DFT results

Ga3AlN3P (Pm), As substituting for N (site 1 of 3), 1 in 12 by PBEsol -> substitution energy 2.18 eV
Zn2AgPd8 (C2/m) by r2SCAN -> formation energy -0.27 eV/atom
AlAu2Hf (P63/mmc), (10-10)-oriented surface, d_slab = 11.4 Å by HISS (remark: doubtful) -> density of states within about 0.2 eV of the Fermi level 0.334 states/eV per atom
Al2GaN3 (Cc), (010)-oriented surface, d_slab = 14.1 Å by MS-B86bl -> electron affinity 2.88 eV
Ta3C2 (R-3m) by r2SCAN -> lattice constant a 3.134 Å, lattice constant c 22.42 Å
TlLiSSe (I212121) by HSE06 -> theoretical widest gap near the Fermi level 1.907 eV, theoretical gap between filled and empty levels 1.907 eV
HfZr2NbN4 (R-3m), (11-20) surface, 6.4 Å film by optB88-vdW (remark: doubtful: it includes the strain energy of another functional's geometry) -> surface energy 2.84 J/m2
WMoZrO8 (Cc) by r2SCAN -> density 5.769 g/cm³, mean distance to the nearest neighbour 1.837 Å, lattice constant a 11.64 Å, lattice constant b 7.796 Å, lattice constant c 7.494 Å, β of the conventional cell 122.3 °
Ba4SiGe3N8 (P-4) by r2SCAN -> onset of strong absorption (10 per μm) 3.647 eV, reflectance at 589 nm 18.79 %, refractive index at 589 nm 2.530, extinction coefficient at 589 nm 0.000, refractive index at 193 nm 2.339, extinction coefficient at 193 nm 1.365
Sn7Ru3 (Im-3m), antimony on the tin site (4-fold site), on 1 of 28 sublattice sites by HSE06 (remark: doubtful: it includes the strain energy of another functional's geometry) -> substitution energy -0.28 eV
LaK3Br6 (R-3), (11-20)-oriented surface, d_slab = 4.1 Å by SOGGA -> ionization potential 5.83 eV
InIr7 (Fm-3m) by PBEsol -> density of states within about 0.4 eV of the Fermi level 0.816 states/eV per atom